Simulation summary

- HCOOH(ads) → COOH(ads) + H(ads) on Me-amd-precovered (2.5 nm⁻²) Rh(111), 1.57 nm² cell, Me-amd: N,N'-dimethylacetamidinate: harmonic transition-state theory on optB88-vdW//rev-vdW-DF2 (remark: the same calculation in rev-vdW-DF2 missed its lab check on clean surfaces' barriers; the barrier may be too high, as the path starts above the reactants' lowest state) log10 of the forward rate constant in s⁻¹ (200 °C) 6.8, log10 of the forward rate constant in s⁻¹ (300 °C) 7.6, log10 of the forward rate constant in s⁻¹ (400 °C) 8.1, log10 of the backward rate constant in s⁻¹ (300 °C, per site at unit coverages) 3.5
- reaction Ru(CH3)Cp(CO)2* → Ru(CH2)Cp(CO)2* + H* on Ru(0001) precovered with 10.1 O per nm², surface cell area 1.59 nm²: harmonic transition-state theory on rev-vdW-DF2 (remark: this method missed its lab check on clean surfaces' barriers; may be too fast, as any rise to the separated fragments isn't counted) log10 of the forward rate constant in s⁻¹ (200 °C) 0.4, log10 of the forward rate constant in s⁻¹ (300 °C) 3.0, log10 of the forward rate constant in s⁻¹ (400 °C) 4.8
- loss of one O atom from adsorbed MoO2Cl2 to the Mo(321) surface, leaving MoOCl2* and O*, at a chlorine precoverage of 7.2 atoms per nm², surface cell area 1.11 nm²: harmonic transition-state theory on r2SCAN+rVV10//rev-vdW-DF2 (remark: the same calculation in rev-vdW-DF2 missed its lab check on clean surfaces' barriers; the layer rearranges into a higher form than its reference, and a lower one may exist; may be too fast, as any rise to the separated fragments isn't counted) log10 of the forward rate constant in s⁻¹ (200 °C) 7.9, log10 of the forward rate constant in s⁻¹ (300 °C) 8.8, log10 of the forward rate constant in s⁻¹ (400 °C) 9.4, log10 of the reaction probability per collision from the gas (300 °C, if the layer doesn't block it) 0.0
- the reaction Ir(CH2CHCH2)* → Ir(CH2CHCH)* + H* on Ir(100): harmonic transition-state theory on rev-vdW-DF2 (remark: this method missed its lab check on barriers) log10 of the forward rate constant in s⁻¹ (200 °C) 10.6, log10 of the forward rate constant in s⁻¹ (300 °C) 11.1, log10 of the forward rate constant in s⁻¹ (400 °C) 11.4, log10 of the backward rate constant in s⁻¹ (300 °C, per site at unit coverages) 7.7